Compound  System  Method  Remark  Removal energy (at the easiest site found, with any ligands taken from the surface) [eV]
originally adsorbate-free Si(100) with buckled dimer rows in p(2×2) order, with 5.1 F nm⁻² added by adsorption  removal of one surface atom as SiF2(g), 1.18 nm² surface cell  r2SCAN+rVV10  not checked against measurements; an upper bound  4.79